Calculations on CH₂CHCHC* + O* → CHCHCHC* + OH* on Ru(10-11) with RPBE//rev-vdW-DF2 (remark: not checked against measurements) yield a reaction energy relative to isolated adsorbed species, without coadsorbate interactions of 0.25 eV.
Calculations on the reaction SiH4* + Cl* → SiH3* + HCl* on Mo(110) precovered with 5.3 Cl per nm² (1.12 nm² cell) with optB88-vdW//rev-vdW-DF2 (remark: not checked against measurements; the layer rearranges into a higher form than its reference, and a lower one may exist; it may split as it lands; an adsorbed state may be short-lived) yield a reaction energy relative to isolated adsorbed species, without coadsorbate interactions of 1.39 eV.
With RPBE//r²SCAN+rVV10, we obtain for the etch step *IrCl2 + *Cl → IrCl3(g) (the Ir is an adatom, and takes Cl from the terrace) on Ir(111) with 3.9 Cl per nm² on its terrace (1.02 nm² cell) (remark: not checked against measurements; the open-shell product is less sure) an E_rxn to the isolated products of 2.41 eV and an energy to desorb the gaseous product of 2.62 eV.
With r²SCAN+rVV10, we obtain for the reaction O-H* + Si(OH)(OtBu)3 → O-Si(OH)(OtBu)2* + tBuOH (Si(OH)(OtBu)3 = tris(tert-butoxy)(hydroxy)silane) on OH-terminated amorphous SiO₂ (4.1 OH nm⁻²) (1.45 nm² surface unit cell) (remark: not checked against measurements; one patch of a glass that a learned potential made; the slab has a lower form) an adsorbed-product state energy with respect to the isolated reactants of -1.56 eV, a reaction energy from the separated reactants to the separated products of -1.13 eV and a ΔE_des (gaseous product) of 0.43 eV.
With optB88-vdW//rev-vdW-DF2, we obtain for the elementary step cyclo[CH(SiI₂)CHCHCHCH]* → cyclo[CH(SiI)CHCHCHCH]* + I* over Si-terminated RhSi(011) (MnP structure, lattice parameters b < a < c) (remark: not checked against measurements) a reaction energy relative to isolated adsorbed species, without coadsorbate interactions of 0.09 eV.
Calculations on RhCl(CO)* dissociation into RhCl* and CO* on O-precovered Rh(111) (7.9 O/nm²) (1.01 nm² surface supercell) with RPBE//rev-vdW-DF2 (remark: this method puts whole depositions too far uphill; the layer rearranges into a higher form than its reference, and a lower one may exist; the search may have missed a lower arrangement of the layer) yield a reaction energy relative to isolated adsorbed species, without coadsorbate interactions of 0.09 eV.
Calculations on the reaction C2H3O2* → CH3* + CO2 at a full inhibitor layer of acetic acid (bound by AcOH → C2H3O2* + ½ H2; 5.6 per nm²) on TiN (100), bare (1.78 nm² surface unit cell) with rev-vdW-DF2//r²SCAN+rVV10 (remark: r2SCAN+rVV10 missed its lab check on layers' densities and losses) yield a reaction energy to the adsorbed products of 2.21 eV, a ΔE_rxn (separated products) of 2.67 eV and a ΔE_des (gaseous product) of 0.46 eV.
Calculations on the etch step (*Si)SiF3 + F(g) → *Si• + SiF4(g) (F• breaking the last Si-Si back bond; once the site has reacted with 2 HF) on Si(100)-(2×1) passivated with one H per dimer atom (two per dimer) (surface unit cell of 1.18 nm²) with rev-vdW-DF2//r²SCAN+rVV10 (remark: not checked against measurements) yield a reaction energy from the separated reactants to the separated products of -4.33 eV.
Calculations on the reaction HfCl4 → HfCl3* + Cl* at a full inhibitor layer of dichlorodimethylsilane (bound by SiMe2Cl2 → SiC2H6* + 2 Cl*; 2.0 per nm²) on bare W(110) surface (1.48 nm² surface unit cell) with r²SCAN+rVV10 (remark: not checked against measurements; the inhibitors move aside, over an unknown barrier) yield an adsorbed-product state energy with respect to the isolated reactants of -0.90 eV.
With optB88-vdW//r²SCAN+rVV10, we obtain for the reaction N-H* + MoCl5 → N-MoCl4* + HCl on amorphous Si₂N₂O (1.7 NH₂/nm², 3.4 OH/nm², 3.4 NH/nm²) (1.18 nm² surface unit cell) (remark: not checked against measurements; its edge-sharing tetrahedra may be unusually reactive; one patch of a glass that a learned potential made; the adsorbed by-product has given its proton to another atom; the slab has a lower form) an adsorbed-product state energy with respect to the isolated reactants of -1.32 eV and a ΔE_des (gaseous product) of 0.91 eV.
With RPBE//rev-vdW-DF2, we obtain for cleavage of a bond to H in SiH₂N(C(CH₃)(NCH₃))(CH₃)* forming SiHN(C(CH₃)(NCH₃))(CH₃)* and H* on nickel (111) (remark: not checked against measurements) a reaction energy relative to isolated adsorbed species, without coadsorbate interactions of -0.24 eV.
With r²SCAN+rVV10//rev-vdW-DF2, we obtain for the dissociation of adsorbed CHNH into adsorbed CH and NH on the Si-terminated CoSi₂(111) surface (remark: not checked against measurements) a reaction energy relative to isolated adsorbed species, without coadsorbate interactions of 1.09 eV.
With RPBE//rev-vdW-DF2, we obtain for CHOH(ads) → HCO(ads) + H(ads) on Ni-terminated δ-Ni₂Si(100) (axes b < a < c) (remark: not checked against measurements) a reaction energy relative to isolated adsorbed species, without coadsorbate interactions of -0.40 eV.
Calculations on *CH₂CHCH → *CHCHCH + *H on t-MoSi₂(112) (tetragonal phase, Si-terminated) with r²SCAN+rVV10//rev-vdW-DF2 (remark: not checked against measurements) yield a reaction energy relative to isolated adsorbed species, without coadsorbate interactions of 0.34 eV.
Calculations on the reaction [C2H5O]* + Ru(tmm)(CO)3 → [C2H5O]Ru(tmm)(CO)2* + CO (Ru(tmm)(CO)3 = tricarbonyl(trimethylenemethane)ruthenium) at a full inhibitor layer of ethanol (bound by EtOH + OH* → C2H5O* + H2O; 5.4 per nm²), less one molecule per cell, on OH-terminated amorphous Al₂O₃ (7.2 OH nm⁻²) (1.11 nm² surface unit cell) with optB88-vdW//r²SCAN+rVV10 (remark: not checked against measurements; one patch of a glass that a learned potential made; the separated products may be too high; the slab has a lower form) yield a reaction energy from the separated reactants to the separated products of 0.97 eV.
With ωB97M-V//r²SCAN+rVV10, we obtain for the reaction O-Hf(C5H5)(NMe2)2* + O → O-Hf(C5H5)(NMe2)(NMeCH2)* + OH (hydrogen abstraction by a radical; following O-H* + HfCp(NMe2)3 → O-Hf(C5H5)(NMe2)2* + HNMe2; the grafted Hf is bonded to two O of the surface) on hydroxylated m-HfO₂(-111) (2.3 terminal OH nm⁻², 2.3 bridging OH nm⁻²) (surface cell area 1.31 nm²) (remark: not checked against measurements) a reaction energy from separated reactants to separated products of -0.73 eV.
With RPBE//rev-vdW-DF2, we obtain for the surface reaction CoCl₂* + SiCl₃* ⟶ CoCl* + SiCl₄* on the Co/Si-terminated CoSi(100) slab (remark: this method puts whole depositions too far uphill) a reaction energy relative to isolated adsorbed species, without coadsorbate interactions of 1.27 eV.
With RPBE//r²SCAN+rVV10, we obtain for the reaction Mo(MeCp)(CO)2(NO) → C8H6MoNO3* + H* (by C-H scission; Mo(MeCp)(CO)2(NO) = dicarbonyl(methylcyclopentadienyl)(nitrosyl)molybdenum) on bare Pt(111) surface (1.07 nm² surface unit cell) (remark: not checked against measurements; its electronic state is in doubt) an adsorbed-product state energy with respect to the isolated reactants of 0.04 eV.